| formula | space group | functional | remark | result |
|---|---|---|---|---|
| Li8Sb2Te | I4/mmm | the RPA on formation and cohesion (on r²SCAN's orbitals) | - | ACFDT-RPA formation energy -0.853 eV per atom; RPA cohesive energy 2.59 eV per atom |
| Ti2Ni2Be15 | R-3m | the RPA on formation and cohesion (on r²SCAN's orbitals) | from hcp Ti | ACFDT-RPA formation energy -0.24 eV per atom |
| HfTi3N | Pm-3m | the RPA on formation and cohesion (on r²SCAN's orbitals) | from hcp Ti | ACFDT-RPA formation energy -0.678 eV per atom |
| CeNi6Zn6 | Immm | the RPA on formation and cohesion (on r²SCAN's orbitals) | - | ACFDT-RPA formation energy -0.312 eV per atom |